DFT results

PET-OMAD-S (machine-learned potential) predicts that LaPt$_4$Zn (space group F-43m) has a formation energy of -0.69 eV per atom.

r2SCAN predicts that SnGeO$_4$ (space group P2/c) has a lattice constant a of 4.554 Å, a lattice constant b of 5.515 Å, a lattice constant c of 4.991 Å, a density of 6.771 g/cm³, a mean distance to the nearest neighbour of 1.904 Å and a β of the conventional cell of 92.53 °.

HSE06 gives InAl$_3$P$_2$Sb$_2$ (space group R3m) (+1.5% equibiaxial strain in (0001)) a strain normal to the (0001) plane of -0.760 %.

r2SCAN+D3(BJ) gives Sn3SSe3Te2 (space group P3m1) (on the lattice of Pt3SSe3Te2) a lowest optical phonon at the zone centre (negative if imaginary) of 44.41 cm⁻¹.